Simulation summary

| Formula | Space group | Functional | Result |
|---|---|---|---|
| Ca2 Np1 O6 Rb1 | R3 | HSE06 hybrid DFT | calculated minimum direct band gap 3.30 eV; calculated E_g (with SOC) 2.95 eV; calculated spin-orbit-corrected direct band-gap energy 2.95 eV |
| Cd1 Fe1 O4 Sn1 | Imma | r²SCAN+U | calculated band gap E_g 0.00 eV |
| Au1 S1 Se2 Sr1 Y1 | Cmcm | r2SCAN meta-GGA | Y 4d orbital occupancy per atom 1.9; Au 5d orbital occupancy per atom 9.6; VBM-referenced center of mass of the occupied Au 5d partial DOS -3.95 eV; Se 4p orbital occupancy per atom 4.9; VBM-referenced center of mass of the occupied Se 4p partial DOS -2.51 eV; S 3p orbital occupancy per atom 5.0 |
| Au1 Co3 Sc4 | P4/mmm | r2SCAN meta-GGA | L* value 71; a* value 1; colour coordinate b* -5; CIELAB chroma 6 |